Simulation summary

Compound & Case & Method & Normal translational energy of SiBr at t = 82.49 fs [eV] & Normal translational energy of SiBr at t = 95.69 fs [eV] \\
\hline
(111)-oriented Si slab terminated with one H per top atom and then given 5.2 Br-for-H substitutions per nm² & recoil ejection of SiBr from the surface, kick along the outward normal to the group SiBr as a whole, which has 3 Si-Si bonds to the surface and whose Si lies 2.23 Å below the highest atom, 1.15 nm² cell at 0 K, one trajectory after a recoil of 16.42 eV & r²SCAN molecular dynamics & 6.60 & 6.01 \\